Simulation summary

C14H8Se2 (space group P21/c)
functional: rVV10
remark: doubtful
m_h* (harmonic average over directions): 2.096 m0

YOBr (space group R-3m), on the lattice of YOCl
functional: MS-B86bl
m_h* (harmonic average over directions): 3.338 m0

InAl5N6 (space group P3m1), -3% biaxial strain in the (0001) plane, other dimensions held
functional: GLLB-SC
remark: doubtful: the differences between the cells may be largely numerical noise or rounding
m_h* (harmonic average over directions): 0.776 m0

LiAlSiGeO6 (space group P2), -0.5% biaxial strain in the (010) plane
functional: LAK
m_h* (harmonic average over directions): 2.465 m0
strain-induced change in total energy: 0.511 meV atom⁻¹
average in-plane stress (tensile positive): -0.635 GPa

α-ruthenocene (C10H10Ru), +1.5% shear strain between [100] and [001]
functional: r²SCAN+D3(BJ)
m_h* (harmonic average over directions): 4.692 m0
strain-induced change in total energy: 0.054 meV atom⁻¹
stress in shear: 0.120 GPa

Lu2AlNbO7 (space group Cm), +0.8% biaxial strain in the (001) plane
functional: r²SCAN
remark: doubtful
m_h* (harmonic average over directions): 3.488 m0

AsCl5 (space group C2/m), at 1.5 GPa
functional: rev-vdW-DF2
remark: doubtful
m_h* (harmonic average over directions): 1.466 m0

ScBiGa2O6 (space group P-3), on the lattice of YScGa2O6
functional: r²SCAN
m_h* (harmonic average over directions): 1.714 m0

BaSbH (space group P1)
functional: TASK
m_h* (harmonic average over directions): 0.614 m0

GaAl3P2Sb2 (space group Amm2), -3% uniaxial strain along [001], other dimensions held
functional: r²SCAN+D3(BJ)
m_h* (harmonic average over directions): 0.249 m0
strain-induced change in total energy: 7.626 meV atom⁻¹
uniaxial stress σ (positive in tension): -3.386 GPa

MoSe2 (space group P-6m2), at 1 GPa
functional: r²SCAN+D3(BJ)
m_h* (harmonic average over directions): 1.179 m0
median optical transition energy: 3.898 eV
measured: MoSe2 (phase not stated): hole mass 0.67 m_e (monolayer, spin-resolved, lighter of two spin-split valence bands)

Pb2SeBr2 (space group R-3m), -3.6% uniaxial strain along [1-100], other dimensions held
functional: r²SCAN+rVV10
m_h* (harmonic average over directions): 0.440 m0
strain-induced change in total energy: 6.957 meV atom⁻¹
uniaxial stress σ (positive in tension): -1.900 GPa